Compound  Symmetry  System  Theory  Result
W2Mo7Pt3  Pm  Zr substituting for W (site 2 of 2), 1 in 4  r²SCAN  lattice constant a 5.637 Å; lattice constant b 3.934 Å; lattice constant c 8.968 Å; mean distance from the doped site to its 12 nearest neighbours 2.889 Å; change in volume per atom 1.659 %
Ca3Nb3Ir6AlZn2  F222  -  HSE  calculated band gap 0.00 eV
ordered In0.25Al0.125Ga0.625Te0.5S0.5  Cm  -  r2SCAN+D3(BJ)  formation energy -0.54 eV per atom
La2ScRh4Ge3  C222  germanium-site zinc (5-fold site), 1 of 9 replaced  GGA-PBEsol  density of states within about 0.4 eV of the Fermi level 0.614 states/eV per atom
ordered YSc2.5In0.5N4  P4/mmm  -  r²SCAN  lattice constant a 4.645 Å; lattice constant c 9.217 Å
SrPdMnGe2 (100)  I-4m2  4.3 Å slab  HISS  work function 3.43 eV
ordered HfS1.5Se0.5  Pm  2D sheet, 1 monolayer  r2SCAN+D3(BJ)  electron affinity 5.01 eV
Nb6IrSn  Pm-3  tin-site antimony, 1 of 4 replaced  HSE  density of states within about 0.4 eV of the Fermi level 0.791 states/eV per atom
LaPtAs  P6_3/mmc  arsenic-site aluminum, 1 of 12 replaced  rev-vdW-DF2  density of states within about 0.4 eV of the Fermi level 0.365 states/eV per atom
Ba2ZnSi2O7  C2/c  -  r²SCAN  formation energy -3.00 eV per atom
MnHfSb2  P-3m1  (10-10) surface, 10.3 Å film  PBEsol+DMFT  largest lasting moment of a d shell in the paramagnet 3.512 μB; largest instantaneous moment of a d shell 3.658 μB
RhAsTe  P2_13  -  HSE  formation energy -0.72 eV per atom
Ti4AuIn3  P4/mmm  -  r2SCAN+SOC  density of states within about 0.2 eV of the Fermi level 0.809 states/eV per atom
FeCoHfSi2  I-4m2  (100) surface, 3.8 Å film  HISS  magnetic moment 0.60 μB per atom
ordered Sr3In0.5Al0.5 (100)  I4/mmm  5.7 Å slab  r²SCAN  work function 2.63 eV
Au4Ag2Li3  C2/m  -  PET-OMAD-S (machine-learned potential)  volume 15.8 Å³ per atom